Computed values

At the PBE+D3 level, a (001) slab of rock-salt muriate of potash (#225) (18.7 Å film) (remark: doubtful: it includes the strain energy of another functional's geometry) shows a surface energy σ of 0.23 J m⁻². Experimentally, it has a surface energy of 0.11 J/m² (single crystal, (001) face, 298 K, in air, cleavage). At the PET-OMat-S (machine-learned potential) level, a (110) slab of SrPdPtAs2 (#129) (6.6 Å film) shows a surface energy σ of 0.65 J m⁻².